crystal; space group; system; theory; remark; result
tetragonal Y2O2BrI; P4mm, #99; under +6.75% shear between [110] and [001]; DFT-LDA; -; "elastic strain energy 4.956 meV/atom; shear stress τ 1.168 GPa"
cubic MnCa2TeO6; Fm-3m, #225; -; DFT (r2SCAN); "not the ground state; without LO-TO splitting"; ω_max(Γ) 747 1/cm
monoclinic AlGa3Sb3As; Pm, #6; -; MACE-MPA-0 (machine-learned potential); -; bulk modulus 51 GPa
Pt2CuGe; Cmmm; -; DFT (PBEsol); -; "density 15.49 g/cm3; average nearest-neighbor distance 2.666 Å; a 5.567 Å; unit cell dimension b 7.037 Å; cell parameter along the c axis 2.881 Å; mean bond length between the Ge site and its 12 nearest neighbours 2.721 Å"